DFT results

According to r²SCAN+rVV10, LaYGa2O6 (space group I-4, No. 82) has a net magnetic moment μ of 0.00 μ_B/atom.
According to r²SCAN+rVV10, AgCu2Se2 (space group P21/m, No. 11) has a net magnetic moment μ of 0.00 μ_B/atom.
At the r²SCAN level, Ca3Ru (space group R-3m) (remark: the magnetic order is undecided) shows a net magnetic moment μ of 0.04 μ_B/atom.
At the r²SCAN level, MoMn2C2 (space group Cmcm) shows a net magnetic moment μ of 1.13 μ_B/atom.